Calculated properties

B1 MgO, Mn interstitial, most stable configuration on the diffusion path
functional: DFT (r2SCAN)
remark: a rival form or path lies close; the supercell may bias an open shell's anisotropy; not checked against measurements
elastic dipole P at charge +2, Fermi level at the valence band maximum, with Pij = P δij (positive for expansion of the host): 28.9 eV

NiSi2 (Fm-3m), interstitial He, under 1 bar of He, if no compound forms
functional: PBEsol on rescaled r2SCAN geometries
remark: not checked against measurements
log10 of the helium solubility (atoms per host atom) at 100 °C: -28.1
log10 of the helium solubility (atoms per host atom) at 400 °C: -18.7
log10 of the helium solubility (atoms per host atom) at 800 °C: -14.3

monoclinic ZrO2 (P2_1/c), Pd replacing Zr, charge +2, spin 1, about C1 symmetry, nucleus: O with 4 Zr at 2.16 to 2.33 Å, 3.99 Å from the atom with the most spin
functional: DD-PBE0 on HSE06 geometries
remark: a lower, rearranged state exists
a_iso(¹⁷O): -3.07 MHz
A_dip(¹⁷O) (A∥ = A_iso + 2A_dip): -2.62 MHz
quadrupolar coupling constant χ of oxygen-17: -0.82 MHz
net unpaired spin inside the atomic Voronoi polyhedron: 0.027 electrons

In in place of one Ti atom 1.0 Å below the Si-terminated C49-TiSi2(021) surface, axes a < c < b, In relaxes off the site
functional: rev-vdW-DF2
remark: this method missed its lab check on pure metals; the real surface would probably be partly covered by its own adatoms
ΔE_sub (In from InH3(g) − 3/2 H2(g), Ti to Ti(s)): -0.01 eV

free-standing Hf0.5Zr0.5O2 slab (parent phase: polar orthorhombic Pca21, orientation: (001), cation layers: 6), polar axis c, Hf and Zr in alternate planes, 1×2 cell, with 2 × (OH⁻ added on the positive face and H⁺ added on the negative face), doped with 1 Y for Hf and 1 interstitial H per 53 Å² cell, dopants in the outermost cation layer at the polarization's positive face
functional: r2SCAN+rVV10
remark: this method missed its lab check; includes a lasting rearrangement of the host
segregation energy relative to the middle of the film (negative = favorable): -1.182 eV per Y

(CH3)2NNH2(ads) → CH3N(CH2)NH2(ads) + H(ads) on Me-amd-precovered (3.1 nm⁻²) Ru(0001), 1.59 nm² cell, Me-amd: N,N'-dimethylacetamidinate
functional: harmonic transition-state theory on RPBE//rev-vdW-DF2
remark: any barrier to entering the layer is left out; may be too fast, as any rise to the separated fragments isn't counted
log₁₀ of the reaction probability per gas-surface collision at 300 °C, without blocking by the layer: -25.7

zinc-blende GaP, N replacing P next to S replacing P, charge 0, spin 1/2, about Cs symmetry, nucleus: N with 4 Ga at 2.03 to 2.05 Å, part of the defect, 2.05 Å from the atom with the most spin
functional: hybrid DFT (HSE06)
remark: this charge is never the stable one
isotropic ¹⁴N hfcc: 155 MHz
axial part b of the ¹⁴N hyperfine interaction (A∥ = a_iso + 2b): 1.47 MHz
¹⁴N NQCC: -0.22 MHz
nuclear quadrupole coupling asymmetry η: 0.03
net unpaired spin inside the atomic Voronoi polyhedron: 0.095 electrons
Ns↑ − Ns↓ in the atom's PAW sphere: 0.047 electrons

tetragonal GeO2, Pt replacing Ge, charge +1, spin 1/2, about D2h symmetry, nucleus: Pt with 6 O at 1.91 to 1.95 Å, part of the defect and with the most spin
functional: PBEsol on HSE06 geometries
net unpaired spin inside the atomic Voronoi polyhedron: 0.319 electrons

HfZrO4 (Pc), La replacing Zr next to N replacing O, ordered alloy, lowest-energy configuration for each charge state
functional: DFT (r2SCAN)
remark: not checked against measurements
P_min (q = 0), lowest principal value of the elastic dipole tensor Pij (P > 0 for expansion): 10.9 eV
intermediate eigenvalue of the elastic dipole tensor in charge state 0 (positive for lattice expansion): 18.9 eV
P1 in the 0 charge state (elastic dipole principal values ordered P1 ≥ P2 ≥ P3, positive for dilatation of the crystal): 20.8 eV

AlH(CH3)2 adsorbed on Al-terminated θ-CuAl2(001) precovered with 1.1 iPr-amd per nm², 1.83 nm² cell, iPr-amd: N,N'-diisopropylacetamidinate
functional: r2SCAN+rVV10//rev-vdW-DF2
remark: the same calculation in rev-vdW-DF2 missed its lab check on clean surfaces; the clean surface's cell may differ in width
change in adsorbate binding energy from the clean surface (positive = weakened, negative = strengthened): -0.03 eV

Mo (Im-3m), substitutional Mn-Mn pair on Mo sites, 108-site supercell, r = 4.48 Å, lattice-site spacing 4.46 Å, 2 shared neighbours of the host, ↑↑ moments
functional: DFT (r2SCAN)
remark: this method missed its lab check on indium's pairs in Cu and Ag; the functionals find different magnetic states; this functional magnetizes the host in some of these cells, perhaps spuriously
binding energy (positive for attraction): -0.010 eV

hydroxylated α-Al2O3(0001) (15.3 bridging OH/nm²), those unreacted O-H bonds that were held in place (16 per cell) around the step Ru(chd)(CO)3 → Ru(chd)(CO)2* + CO (chd = 1,3-cyclohexadiene), slab model with a cell area of 1.4 nm²
functional: finite-field PBEsol
remark: not checked against measurements; the product may have lower forms; each bond is taken as a local mode
total integrated IR intensity of their stretching bands after the step (out-of-plane polarization): 75 km/mol